Simulation summary

With r²SCAN, we obtain for TiIn2C (space group Pmmn) a calculated density of 6.60 g/cm^3, a cohesive energy (E_coh) of 4.75 eV per atom and an electronic density of states at the Fermi level N(EF) of 0.29 per eV per atom.

Calculations on monoclinic GaAg₃I₄ (space group P2₁/m) with r²SCAN+rVV10 yield a formation energy per atom of -0.23 eV per atom.

Calculations on the (101̄1) face of hexagonal chromium arsenide (CrAs) (space group P6₃/mmc) with r²SCAN yield a surface energy of 1.40 J m-2.

With r²SCAN, we obtain for orthorhombic TiInYO₅ (space group Pnma) an average volume per atom of 12.3 Å^3/atom.

Calculations on triclinic Sn₃O₅Te (space group P1̄) with r²SCAN+rVV10 yield a formation energy per atom of -1.63 eV per atom.

Calculations on tetragonal ordered Mg₀.₅Zn₀.₅Te (space group I4̄2d) with HSE yield a computed direct gap Eg^dir of 2.70 eV, a computed band-gap energy (incl. SOC) of 2.41 eV, a calculated density of 4.57 g/cm^3 and an energy above the convex hull of competing phases of 12 meV/atom.

With r²SCAN, we obtain for the (111) surface of Hf2Si (space group I4/mcm) a work function Φ of 3.83 eV.

With r²SCAN, we obtain for the (011̄2) face of rhombohedral VCuO₂ (space group R3̄m) an ionization energy of 3.94 eV.

Calculations on triclinic ZrFeO₄ (space group P1) with r²SCAN+U yield an average volume per atom of 12.0 Å^3/atom.

With G0W0 with the Bethe-Salpeter equation (from r²SCAN), we obtain for rhombohedral NbNa₂SbO₆ (space group R3) a computed optical band gap (G0W0-BSE) of 4.23 eV, an energy of the lowest-lying direct excitonic state at the G₀W₀+BSE level of 4.26 eV and a computed excitonic binding energy entering the optical bandgap of 0.99 eV.

With r²SCAN+rVV10, we obtain for trigonal VIrBi₂Te₆ (space group P3) an average volume per atom of 30.0 Å^3/atom.

With r²SCAN+U, we obtain for BeTi11O20 (space group P-1) a net magnetization of 0.00 μB per atom.

Calculations on tetragonal Zn₃Fe₁₆Ta₈Ge₅ (space group P4/mmm) with r²SCAN yield a formation energy per atom of -0.07 eV per atom.

With r²SCAN+rVV10, we obtain for monoclinic Ir₂AsO₅ (space group P2/m) a net magnetization of 0.00 μB per atom.

With GGA-PBEsol, we obtain for Sc3MnC4 (space group Immm) a calculated density of 4.53 g/cm^3, an energy above the convex hull of competing phases of -13 meV/atom and an electronic density of states at the Fermi level N(EF) of 0.30 per eV per atom.

Calculations on Nb4Mn6ZnAl (space group P-3m1) (double counting: fixed, bands: r2scan, kelvin: 600) with r²SCAN+DMFT at 600 K with a fixed double counting yield a proportion of states on the magnetic ions at the poorer edge of the DMFT band gap, defined as 0 if the gap is absent or set by a broad band of 0.00 %.

With r²SCAN+rVV10, we obtain for monoclinic TaSnCu₂Te₅ (space group P2₁/m) a net magnetization of 0.00 μB per atom.

Calculations on tetragonal In₂W₃Ti₅ (space group P4/mmm) with r²SCAN yield an average volume per atom of 17.2 Å^3/atom.

With r²SCAN, we obtain for monoclinic Ga₃ScO₃ (space group C2/m) a calculated density of 5.06 g/cm^3, an energy above the convex hull of competing phases of 47 meV/atom, a cohesive energy (E_coh) of 5.10 eV per atom and an electronic density of states at the Fermi level N(EF) of 0.08 per eV per atom.

With LDA, we obtain for orthorhombic ZnMn₃ (space group Cmcm) an energy gain of noncollinear order over the lowest collinear state of 18.1 meV per magnetic atom, a stabilisation energy of non-collinear magnetic order at fixed crystal structure of 29.2 meV per magnetic atom, a noncoplanar energy gain ΔE vs. the lowest collinear or coplanar spin arrangement of 0.0 meV per magnetic atom, an energy gain of the lowest magnetic state found (collinear or noncollinear) over the trial's own order of 18.1 meV per magnetic atom, an angle between moments on the nearest non-collinearly aligned neighbours of 120 deg and a net moment per magnetic atom from an unconstrained noncollinear calculation of 0.00 Bohr magnetons.

With PBEsol+DMFT at 600 K with a fixed double counting, we obtain for tetragonal NiCoFe₂ (space group P4/mmm) (double counting: fixed, bands: pbesol, kelvin: 600) a proportion of states on the magnetic ions at the poorer edge of the DMFT band gap, defined as 0 if the gap is absent or set by a broad band of 0.00 % and an average long-lived magnetic moment of the Fe atoms from DMFT of 2.43 Bohr magnetons.

Calculations on cubic Nd₃Li₃Sb₄ (space group I4̄3d) with HSE (remark: 4f levels left out) yield a computed energy band gap of 0.54 eV.

With r²SCAN+rVV10, we obtain for triclinic InAg₂SbO₆ (space group P1) a net magnetization of 0.00 μB per atom.

Calculations on rhombohedral BaCs₁₂I₁₄ (space group R3̄) with r²SCAN yield an energy above the convex hull of competing phases of 20 meV/atom.